Calculated properties

Crystal & Space group & Case & observed & Method & Remark & Result \\
\hline
Mo2B3 & Imm2, no. 44 & - & - & PET-OMat-S (machine-learned potential) & - & Voigt–Reuss–Hill shear modulus 205.8 GPa; VRH Young's modulus 501.7 GPa; Poisson's ratio (Voigt–Reuss–Hill average) 0.219; polycrystalline longitudinal sound velocity 8.647 km s⁻¹; speed of sound (shear waves, polycrystal) 5.189 km s⁻¹; ΘD (elastic) 800.1 K \\
Ti3AuAl2 & P4/mmm & - & - & MACE-MPA-0 (machine-learned potential) & - & compression modulus 133 GPa \\
MnCo4Pd & P2/m, no. 10 & - & - & DFT (r2SCAN) & - & lowest zone-center optical phonon frequency (negative if imaginary) 64.38 1/cm \\
Sr2CrO2Cl2 & I4/mmm & - & - & DFT (r2SCAN) & not the ground state & formation energy -2.67 eV/atom \\
GaAsS3Se & P1, no. 1 & - & - & DD-RSH-CAM & - & theoretical direct band gap 3.259 eV \\
Ga2AlPAs2 & I-4m2, no. 119 & under 0.5 GPa pressure & - & DFT (r2SCAN) & - & unit cell dimension a 3.951 angstrom; unit cell dimension c 16.75 angstrom; crystal density 4.410 g/cm3; average nearest-neighbour interatomic distance 2.409 angstrom; shortest Al–neighbor distance in the first coordination shell 2.436 angstrom; longest Al–neighbour distance in the first coordination sphere 2.436 angstrom \\
GaAlAsN & P3m1, no. 156 & - & - & DFT (r2SCAN) & - & compression modulus 101 GPa \\
Ti2VMoN2 & Imm2, no. 44 & - & - & DFT (r2SCAN) & - & lowest zone-center optical phonon frequency (negative if imaginary) 144.9 1/cm \\
Ga2AlB2P5 & Cm, no. 8 & - & - & hybrid DFT (HSE06) & - & formation energy -0.36 eV/atom \\
LaAuSn & P6_3mc, no. 186 & +2% biaxial strain in (0001), no Poisson relaxation & - & OFR2 & - & theoretical Eg 0.00 eV \\
BeCdHgSe3 & Cm & - & - & PET-OMAD-S+D3(BJ) (machine-learned potential) & - & lowest zone-center optical phonon frequency (negative if imaginary) 28.22 1/cm; orientation-averaged phonon thermal conductivity at room temperature 1.657 W m-1 K-1; Tr(κL)/3 at room temperature with zero isotopic mass variance 1.671 W m-1 K-1 \\
RbAuC2 & P4/mmm, no. 123 & -1.5% strain applied along the [001] axis & - & WC & - & theoretical direct band gap 1.983 eV \\
PtAg3 & Pm-3m, no. 221 & - & - & WC & doubtful & density of states within about 0.2 eV of the Fermi energy 0.293 states/eV per atom \\
HfScB4 & P6/mmm, no. 191 & - & - & DFT-PBEsol & - & formation energy -1.00 eV/atom \\
MoPt3 & Pmmn, no. 59 & (100) in-plane biaxial strain of -1.6% & - & DFT-PBEsol & without LO-TO splitting & ω_max(Γ) 212 1/cm \\
Mg2LuAg & F-43m, no. 216 & - & - & DFT (LDA) & - & density of states within about 0.2 eV of the Fermi energy 0.613 states/eV per atom; average band velocity magnitude at EF 4.879 10⁵ m/s \\
TaRe2S5Se & P3m1, no. 156 & - & - & DFT-PBEsol & - & density of states within about 0.2 eV of the Fermi energy 0.914 states/eV per atom; largest on-site spin moment 0.000 μ_B \\
PoS2 & P-1, no. 2 & - & - & r2SCANh & - & theoretical Eg 1.65 eV \\
ScIn2AlN4 & C2/m, no. 12 & - & - & DFT (r2SCAN) & - & electron band mass 0.21 mₑ \\
1T-vanadium(IV) selenide & - & -2% strain applied along the [0001] axis & - & r2SCAN+D3(BJ) & - & magnetic moment per atom 0.36 μB per atom \\
ZrSn2S5Se & P3m1, no. 156 & - & - & r2SCAN+D3(BJ) & - & lowest zone-center optical phonon frequency (negative if imaginary) 21.35 1/cm \\
NbRuNiAl & I-4m2, no. 119 & under 8 GPa pressure & - & PET-OMat-S (machine-learned potential) & - & mean atomic volume 13.8 Å^3/atom \\
VTi2SiC4 & P3m1, no. 156 & -1.5% strain applied along the [11-20] axis & - & DFT-PBEsol & - & mean atomic volume 11.7 Å^3/atom \\
CaZrPbO5 & P-1, no. 2 & -1.2% strain applied along the [100] axis & - & DFT (r2SCAN) & - & unit cell dimension a 5.458 angstrom; unit cell dimension b 6.365 angstrom; unit cell dimension c 7.641 angstrom; crystal density 6.157 g/cm3; average nearest-neighbour interatomic distance 2.110 angstrom; shortest Pb–neighbor distance in the first coordination shell 2.078 angstrom \\
SrSc2S2Se2 & Cccm, no. 66 & - & - & MS2 & - & electron band mass 0.94 mₑ \\
Zr3Ga & P6_3/mmc, no. 194 & - & - & DFT (LDA) & - & formation energy -0.36 eV/atom \\
rutile titanium(IV) oxide & - & sheared by +5.4% between the [110] and [001] axes & unstrained TiO2 (rutile, P42/mnm): smallest direct gap 3.2 eV & hybrid DFT (HSE06) & - & theoretical direct band gap 3.361 eV \\
MgZnGa & F-43m, no. 216 & - & - & AM05 & - & density of states within about 0.2 eV of the Fermi energy 0.325 states/eV per atom; average band velocity magnitude at EF 10.38 10⁵ m/s \\
EuLaZn3In & P3m1 & - & - & HSE03 & - & magnetic moment per atom 1.23 μB per atom \\
TiNi5 & Cmmm, no. 65 & - & - & hybrid DFT (HSE06) & - & density of states within about 0.2 eV of the Fermi energy 0.459 states/eV per atom \\
Sr2PtTeO6 & C2/m, no. 12 & - & - & PET-OMAD-S (machine-learned potential) & - & mean atomic volume 14.0 Å^3/atom \\
MoV & Pm-3m & - & - & r2SCAN+rVV10 & - & mean atomic volume 14.2 Å^3/atom \\